CuBS2 (space group I-42d), As_Cu, 1/10 substitution
functional: r2SCAN
remark: doubtful: the result may have an error that comes from the set-up or the analysis
mean distance from the doped site to its 4 nearest neighbours: 2.436 Å

Cu3AsS4 (space group P-43m), Te substituting for Cu, 1 in 12
functional: r2SCAN
mean distance from the doped site to its 4 nearest neighbours: 2.696 Å
change in volume per atom: 4.645 %

enargite-type Cu3PSe4, Te_Cu (site 2 of 2), 1/12 substitution
functional: r2SCAN
remark: doubtful: the result may have an error that comes from the set-up or the analysis
mean distance from the doped site to its 4 nearest neighbours: 2.796 Å

Bi2OS2 (space group P4/nmm), C_S (4-fold site), 25% C doping
functional: rVV10
remark: doubtful: the result may have an error that comes from the set-up or the analysis
mean distance from the doped site to its 4 nearest neighbours: 2.779 Å

α-cristobalite SiO2 (space group P41212), Au substituting for Si, 6.25% Au
functional: r2SCAN
mean distance from the doped site to its 4 nearest neighbours: 1.926 Å
change in volume per atom: -0.214 %

alpha-Ga4GeO8, Mo_Ga (4-fold site), 12.5% Mo doping
functional: r2SCAN
remark: doubtful: the cells may differ in a second way, such as a distortion that only some of them made, so their differences needn't come from the stated change
mean distance from the doped site to its 4 nearest neighbours: 2.040 Å

MgBe2Se3 (space group Cc), S_Se (next to 3 Be and 1 Mg), 4.17% S doping
functional: HSE06
mean distance from the doped site to its 4 nearest neighbours: 2.244 Å

SrCa2As2 (space group P-3m1), Bi_Ca, 1/12 substitution
functional: r2SCAN
remark: doubtful: a label or description may not fit the structure that was computed
mean distance from the doped site to its 4 nearest neighbours: 3.052 Å